Calculated properties

Q: What does r²SCAN give for tetragonal NiCu3Al4 (P4/mmm)?
A: The mean Bader basin volume (Ni) is 18.4 Å³, the mean Bader basin volume (Cu) is 17.8 Å³ and the mean Bader basin volume (Al) is 7.2 Å³.

Task: estimate the r²SCAN result for monoclinic La3GaAl3 (C2/m).
Answer: mean Bader basin volume (La) 26.7 Å³, mean Bader basin volume (Ga) 28.1 Å³ and mean Bader basin volume (Al) 26.5 Å³

Task: estimate the r²SCAN+U result for NaIn2UI6 (R3).
Answer: mean Bader basin volume (Na) 10.7 Å³, mean Bader basin volume (In) 34.9 Å³, mean Bader basin volume (U) 24.5 Å³ and mean Bader basin volume (I) 55.1 Å³

Q: What does r²SCAN give for tetragonal Ca2Pd5Al2Sn (P4/mbm)?
A: The mean Bader basin volume (Ca) is 13.2 Å³, the mean Bader basin volume (Pd) is 24.0 Å³, the mean Bader basin volume (Al) is 7.7 Å³ and the mean Bader basin volume (Sn) is 20.8 Å³.